When H-decorated O vacancy near the interface of amorphous SiO2 on amorphous InGaZnO4 (0.7 Å into the amorphous InGaZnO4 from interface 2) is calculated with HISS (remark: one site in one model; a lower structure may be missing; not checked against measurements), the hydrogen binding energy (positive when bound, relative to the free atom) for E_F at the bottom of the conduction band of amorphous InGaZnO4 is 2.52 eV.